DFT results

Within PET-MAD-S 1.6 (machine-learned potential), a neutral vacancy on the C sublattice (next to 6 Nb) in Nb3TiC2Sn2 (P3m1) (32-atom cell, from the pure elements) is found to have an E_f of 2.01 eV.

A sheet of Hf2Sn2PtSe10 (Cm) (2 layers) was studied in HISS+SOC, where its CBM depth below vacuum equals 4.82 eV.